DFT results

* decomposition of surface-bound CH₃C(CH₂)CH₃ to surface-bound CH₃C(CH₂)CH₂ and hydrogen adatom on Mo(321): RPBE//rev-vdW-DF2 (remark: not checked against measurements) reaction energy (each species adsorbed separately) -0.76 eV